At the r²SCAN level, ScAuZnIn [F$\bar{4}$3m] shows a ratio of absorption cross-section to particle volume for a small sphere suspended in water at wavelengths of 400 to 700 nm of 16 μm²/μm³ and a ratio of absorption cross-section to particle volume for a small sphere suspended in water at wavelengths of 700 to 1350 nm of 3.7 μm²/μm³. According to r²SCAN+rVV10, KNaSe [Pnma] has a magnitude of the Na quadrupole coupling constant of 0.571 MHz, a highest ν$_{NQR}$(Na) of 0.286 MHz, a principal component of the electric field gradient at the selenium site of 2.12 ×10²¹ V/m² and a Se quadrupolar asymmetry parameter η$_Q$ of 0.57. At the r²SCAN level, TaCrCo [Imma] shows a size of the spin moment per chromium atom with spin-orbit interaction included of 1.12 μB and a size of the spin moment per cobalt atom with spin-orbit interaction included of 1.22 μB. According to r²SCAN+rVV10, Cs$_2$Dy$_2$HfS$_6$ [C2/m] (remark: 4f levels left out) has an energy above the convex hull of 0.0 meV per atom, a ρ of 4.96 g/cm3 and a ΔE$_f$ with SOC of -2.095 eV atom⁻¹. According to r²SCAN, Pd6AuIn8 [R-3] has a rigidity modulus of 35.7 GPa, an elastic modulus of 96.4 GPa, a Poisson's coefficient ν of 0.35, a ρ of 9.80 g/cm3, an inverse volume compressibility of 108 GPa and a universal anisotropy factor A$_U$ of 0.51. At the r²SCAN level, LaPt$_4$Al$_6$ [P$\bar{6}$m2] shows a number of electrons in occupied 3p states per Al atom of 2.1 and an occupied Al 3p band center relative to the Fermi level of -4.01 eV. At the r²SCAN+rVV10 shifted to the HSE06 gap level, BaErAgTe$_3$ [Cmcm] shows a long-wavelength refractive index of 2.82, a high-frequency relative permittivity of 7.95, a real part of the complex refractive index at 589 nm of 3.18, a long-wavelength Δn of 0.068, a birefringence at 589 nm of 0.022 and a photon energy hν at the 1 per micron onset of direct absorption of 1.75 eV. At the r²SCAN+U level, CaMn$_2$HfO$_6$ [R3] shows a principal component of the electric field gradient at the calcium site of 2.33 ×10²¹ V/m², a Ca quadrupolar asymmetry parameter η$_Q$ of 0.00, a magnitude of the Ca quadrupole coupling constant of 2.30 MHz, a highest ν$_{NQR}$(Ca) of 0.493 MHz, a principal component of the electric field gradient at the hafnium site of 20.6 ×10²¹ V/m² and a Hf quadrupolar asymmetry parameter η$_Q$ of 0.00. At the r²SCAN level, Cs$_2$SrNpO$_6$ [Fm$\bar{3}$m] shows an interband contribution to ε$_2$ at 0.5 eV of 4.4, an interband contribution to ε$_2$ at 0.75 eV of 0.40, an interband contribution to ε$_2$ at 1 eV of 0.00, an interband contribution to ε$_2$ at 1.25 eV of 0.00, an interband contribution to ε$_2$ at 1.5 eV of 0.09 and an interband contribution to ε$_2$ at 2 eV of 0.43. At the r²SCAN level, BiMg$_2$ZrO$_6$ [R3] shows a basal-plane hole effective mass of 4.7 m₀ and a m*$_h$,∥c of 6.8 m₀. According to r²SCAN shifted to the HSE06 gap, Sr$_6$CdSn(BO$_3$)$_6$ [R$\bar{3}$] has a refractive index at 589 nm (E ⊥ c) of 1.74 and an index of refraction for c-polarized light (589 nm) of 1.75. According to r²SCAN, GdO$_2$ [C2/m] has a 44 component of the elastic stiffness tensor in Voigt notation of 71.0 GPa, a 55 component of the elastic stiffness tensor in Voigt notation of 83.3 GPa, a 66 component of the elastic stiffness tensor in Voigt notation of 74.4 GPa, a 15 component of the elastic stiffness tensor in Voigt notation of -29.5 GPa, a 25 component of the elastic stiffness tensor in Voigt notation of 14.5 GPa and a 35 component of the elastic stiffness tensor in Voigt notation of 19.8 GPa. According to r²SCAN+rVV10, RbLiTiCl$_6$ [P312] has an electron eff. mass (ab plane) of 8.1 m₀ and an electron mass parallel to the c-axis of 30 m₀. At the r²SCAN shifted to the HSE06 gap level, NaCuNpSe$_3$ [Cmcm] shows a long-wavelength refractive index of 2.67, a high-frequency relative permittivity of 7.11, a real part of the complex refractive index at 589 nm of 3.29, a long-wavelength Δn of 0.356, a birefringence at 589 nm of 0.736 and a photon energy hν at the 1 per micron onset of direct absorption of 1.90 eV. According to r²SCAN, CaTiIr2Si [I-4m2] has a Ca 3d projected DOS at the Fermi level (states/eV per Ca atom) of 0.50, a Ti 3d projected DOS at the Fermi level (states/eV per Ti atom) of 0.84, an Ir 5d projected DOS at the Fermi level (states/eV per Ir atom) of 0.35 and a Si 3p projected DOS at the Fermi level (states/eV per Si atom) of 0.52. At the r²SCAN shifted to the HSE06 gap level, Sr$_2$CaWO$_6$ [Pmmn] shows a long-wavelength refractive index of 1.99, a high-frequency relative permittivity of 3.97, a real part of the complex refractive index at 589 nm of 2.04, a long-wavelength Δn of 0.012, a birefringence at 589 nm of 0.014 and a V$_d$ of 27.